Calculated properties

compound, space group, system, theory, result
LiGe2N3(110) slab, "Cmc2_1, No. 36", 4.8 Å thick film, DFT-r2SCAN, mean distance to the nearest neighbour 1.818 Å; distance between the film's outermost nuclei 3.591 Å; shortest distance between two atoms 1.757 Å
WMo4C5(010) slab, "Amm2, No. 38", 21.7 Å thick film, DFT-PBEsol, mean distance to the nearest neighbour 2.154 Å; distance between the film's outermost nuclei 20.07 Å; shortest distance between two atoms 2.021 Å
IrRhNiAl3(110) slab, "P4mm, No. 99", 4.2 Å thick film, DFT-PBE, mean distance to the nearest neighbour 2.522 Å; distance between the film's outermost nuclei 2.244 Å; shortest distance between two atoms 2.476 Å
AgCu2Sn(100) slab, "Pmmn, No. 59", 8.8 Å thick film, DFT-PBEsol, mean distance to the nearest neighbour 2.617 Å; distance between the film's outermost nuclei 6.966 Å; shortest distance between two atoms 2.516 Å
RuRh5(100) slab, "C2/m, No. 12", 17.0 Å thick film, DFT-PBEsol, mean distance to the nearest neighbour 2.628 Å; distance between the film's outermost nuclei 14.94 Å; shortest distance between two atoms 2.595 Å
Al6P4SbAs(010) slab, "Cm, No. 8", 11.9 Å thick film, DFT-PBEsol, mean distance to the nearest neighbour 2.381 Å; distance between the film's outermost nuclei 10.41 Å; shortest distance between two atoms 2.330 Å
AlCu, -, "film, in (001) orientation,, thickness t ≈ 13 Å (ordered-cell indices), Ag substitution at the outermost Cu sites", DFT-PBE, mean distance to the nearest neighbour 2.573 Å; height between the outermost atoms 12.27 Å; distance from a replaced site to the nearest atom of the rest of the film 2.651 Å
BeTa2(101) slab, "I4/mcm, No. 140", 7.5 Å thick film, DFT-PBEsol, mean distance to the nearest neighbour 2.444 Å; distance between the film's outermost nuclei 6.032 Å; shortest distance between two atoms 2.349 Å
Sb2Se3, "Pnma, No. 62", "nanosheet, 1-layer", PBE+D3(BJ), mean distance to the nearest neighbour 2.717 Å; height between the outermost atoms 6.280 Å; lattice constant a 3.991 Å; lattice constant b 9.681 Å
SiTe2, P-3m1, "sheet, 3 layers", PBE+D3(BJ), mean distance to the nearest neighbour 2.712 Å; height between the outermost atoms 16.30 Å; mean spacing of the layers 6.516 Å
zinc-blende HgSe(110) slab, -, 17.4 Å thick film, DFT-r2SCAN, mean distance to the nearest neighbour 2.611 Å; distance between the film's outermost nuclei 15.71 Å; shortest distance between two atoms 2.604 Å
MgZnO2(010) slab, "C2/m, No. 12", 4.5 Å thick film, DFT-r2SCAN, mean distance to the nearest neighbour 2.028 Å; distance between the film's outermost nuclei 2.929 Å; shortest distance between two atoms 1.981 Å
1T-TiSe2, "P-3m1, No. 164", "nanosheet, 4-layer", PBE+D3(BJ), mean distance to the nearest neighbour 2.543 Å; height between the outermost atoms 20.87 Å; mean spacing of the layers 5.911 Å
SbBr3, "R-3, No. 148", "nanosheet, 1-layer", r²SCAN+D3(BJ), mean distance to the nearest neighbour 2.592 Å; height between the outermost atoms 3.268 Å; lattice constant a 7.261 Å
Li3AlGa2O6(100) slab, "C2/m, No. 12", 12.6 Å thick film, DFT-PBEsol, mean distance to the nearest neighbour 1.871 Å; distance between the film's outermost nuclei 11.29 Å; shortest distance between two atoms 1.770 Å
6H-CdI2, P3m1, "sheet, 3 layers", PBE+D3(BJ), mean distance to the nearest neighbour 2.999 Å; height between the outermost atoms 17.20 Å; mean spacing of the layers 6.863 Å
NiSi2, -, "film, in (111) orientation,, roughly 9 Å in thickness, outermost Si sites occupied by W", DFT-PBEsol, mean distance to the nearest neighbour 2.309 Å; height between the outermost atoms 7.918 Å; distance from a replaced site to the nearest atom of the rest of the film 2.400 Å
Pt2GeSi, -, "(010) film, about 12 Å thick (on the ordered crystal's own axes), with Pb for the outermost Ge", DFT-PBE, mean distance to the nearest neighbour 2.447 Å; height between the outermost atoms 11.54 Å; distance from a replaced site to the nearest atom of the rest of the film 2.877 Å
LiGaS2, I-42d, "(110) surface, 4.0 Å film", DFT-PBE, mean distance to the nearest neighbour 2.356 Å; distance between the film's outermost nuclei 2.292 Å; shortest distance between two atoms 2.328 Å
Pt3SeS5, "R3, No. 146", "nanosheet, 1-layer", PBE+D3(BJ), mean distance to the nearest neighbour 2.405 Å; height between the outermost atoms 2.627 Å; lattice constant a 6.173 Å
TaMo2(001) slab, "Cmcm, No. 63", 4.5 Å thick film, DFT-PBEsol, mean distance to the nearest neighbour 2.602 Å; distance between the film's outermost nuclei 2.216 Å; shortest distance between two atoms 2.493 Å
K2PtCl6-type Rb2WCl6(111) slab, -, 5.7 Å thick film, DFT-PBEsol, mean distance to the nearest neighbour 2.582 Å; distance between the film's outermost nuclei 2.727 Å; shortest distance between two atoms 2.365 Å
RuIr, R-3m, "(11-20) surface, 5.4 Å film", DFT-PBEsol, mean distance to the nearest neighbour 2.536 Å; distance between the film's outermost nuclei 3.683 Å; shortest distance between two atoms 2.528 Å
Ga2O3, -, "(100) film, about 12 Å thick, with Al for the outermost Ga", DFT-PBE, mean distance to the nearest neighbour 1.875 Å; height between the outermost atoms 9.971 Å; distance from a replaced site to the nearest atom of the rest of the film 1.821 Å
MnP-type PdGe(001) slab, -, 9.3 Å thick film, DFT-PBEsol, mean distance to the nearest neighbour 2.488 Å; distance between the film's outermost nuclei 8.311 Å; shortest distance between two atoms 2.464 Å
4H-Cu, P63/mmc, "(10-10) surface, 6.7 Å film", DFT-PBE, mean distance to the nearest neighbour 2.527 Å; distance between the film's outermost nuclei 5.606 Å; shortest distance between two atoms 2.495 Å
HfVS4, P2/m, "sheet, 2 layers", PBE+D3(BJ), mean distance to the nearest neighbour 2.414 Å; height between the outermost atoms 8.612 Å; mean spacing of the layers 5.620 Å
ZrTiN2(11-20) slab, "R-3m, No. 166", 6.2 Å thick film, DFT (LDA), mean distance to the nearest neighbour 2.026 Å; distance between the film's outermost nuclei 4.537 Å; shortest distance between two atoms 1.940 Å
LiNbO3-type ZnGeO3(11-20) slab, -, 10.1 Å thick film, DFT-PBEsol, mean distance to the nearest neighbour 1.850 Å; distance between the film's outermost nuclei 9.736 Å; shortest distance between two atoms 1.725 Å
TaWN2, Pmn21, "(100) surface, 7.6 Å film", DFT-PBEsol, mean distance to the nearest neighbour 1.973 Å; distance between the film's outermost nuclei 6.429 Å; shortest distance between two atoms 1.902 Å
C11b WSi2(101) slab, -, 12.0 Å thick film, DFT-PBE, mean distance to the nearest neighbour 2.576 Å; distance between the film's outermost nuclei 10.76 Å; shortest distance between two atoms 2.547 Å
Sb4SSe2Te3, Cm, "sheet, 3 layers", PBE+D3(BJ), mean distance to the nearest neighbour 2.875 Å; height between the outermost atoms 26.72 Å; mean spacing of the layers 9.701 Å